First-principles data

Formula	System	Method	Remark	Result
H-elimination step cyclo[C(CH<sub>2</sub>CH<sub>2</sub>)CHCHCHCH]* → cyclo[C(CHCH<sub>2</sub>)CHCHCHCH]* + H* on an Mo(110) slab	-	rev-vdW-DF2	this method missed its lab check	activation barrier from the adsorbed reactant 0.16 eV
loss of one F atom from adsorbed AlF<sub>3</sub> to the Ru(0001) surface, leaving AlF<sub>2</sub>* and F*	-	rev-vdW-DF2	this method missed its lab check	activation barrier from the adsorbed reactant 1.00 eV; energy of the transition state relative to the gas-phase reactant -0.55 eV
the reaction IrO(hfac)* → IrO* + hfac* on Ir(111)	hfac: hexafluoroacetylacetonate	rev-vdW-DF2	this method missed its lab check	activation barrier from the adsorbed reactant 0.50 eV
the reaction Rh(cod)(Cp)* → Rh(Cp)* + cod* on Rh(111)	cod: 1,5-cyclooctadiene	RPBE//rev-vdW-DF2	DFT didn't follow the whole path; the reactant is unbound in this method, so this means little	activation barrier from the adsorbed reactant 2.06 eV